Computed values

LC-ωPBE-D3(BJ)/SMD//B3LYP-D4 gives the aqueous reaction of HF with Si(NH₂)₂F–NHSiH₃ (a molecular model of silicon nitride) to cleave the Si–N linkage (no further explicit waters, etchant at 1 mol/L, associative path) (remark: this method missed its lab check; the change with temperature is unreliable; probably overstates the barrier, as another protonated group would leave first; ωB97M-V's Si-N barriers are far below those from measured etch rates) a log10 of the Eyring rate per bond in s⁻¹ (80 °C, 1 mol/L of etchant) of -5.2.
LC-ωPBE-D3(BJ)/SMD//B3LYP-D4 gives the oxidation of the Si–H bond in Si(OH)F₂-H by H₂O₂ in aqueous solution (extra explicit H2O: 3, etchant: 1 mol/L, reaction type: multistep oxidation) (remark: this method missed its lab check; the change with temperature is unreliable) a log10 of the Eyring rate per bond in s⁻¹ (80 °C, 1 mol/L of etchant) of -5.6.
PBE0-D3(BJ)/SMD//B3LYP-D4 predicts that the Si-Br cleavage reaction between the HF₂⁻ anion and halogen-etched silicon in aqueous media (cluster model: Si(SiH₃)₃-Br) (with 3 extra explicit water molecules and 1 M etchant, via an associative route) (remark: this method missed its lab check; the change with temperature is unreliable; rough, as its top isn't a saddle) has a log10 of the Eyring rate per bond in s⁻¹ (80 °C, 1 mol/L of etchant) of 5.0.
DLPNO-CCSD(T)/CBS//B3LYP-D4 plus ωB97M-V/SMD solvation predicts that OH⁻-mediated Si–N bond breaking in the Si(OH)₃-NH₂ cluster model of silicon nitride in water (1 further explicit water, etchant at 1 mol/L, associative path) (remark: this method missed its lab check; the change with temperature is unreliable; with so few waters the separated reactants lie too high, so the etchant seems too reactive; ωB97M-V's Si-N barriers are far below those from measured etch rates) has a log10 of the Eyring rate per bond in s⁻¹ (80 °C, 1 mol/L of etchant) of 5.3.